DFT results

Task: estimate the r²SCAN result for a neutral S vacancy in NiCr2S4 (Fd-3m) (28-atom cell) (remark: doubtful).
Answer: density of states within about 0.4 eV of the Fermi level 0.417 states/eV per atom, spin polarisation near the Fermi level 88.87 %, net spin moment of the cell 18.01 μB and largest spin moment on one atom 2.976 μB